amorphous gallium zinc oxide with an atomic Ga:Zn ratio of 2:1, Ga atom (with a share of the trapped electrons; neighbours O at 1.95, 1.97 and 2.03 Å; nearest metal Zn at 2.41 Å; 1.56 Å from the defect) at an O vacancy (charge 0; the missing O was bonded to 2 Ga and 1 Zn; nearest metals Zn at 1.3 Å, Ga at 1.6 Å, Ga at 2.8 Å, Ga at 3.2 Å and Ga at 3.5 Å) by r²SCAN (remark: not checked against measurements; a learned potential made the glass; includes a lasting rearrangement of the glass; with the core hole its sign may differ) -> Ga 1s binding energy shift in the initial-state approximation, relative to the Ga mean in the pristine film 0.35 eV, Ga 1s BE shift (initial state only, same atom, defective minus pristine) -0.34 eV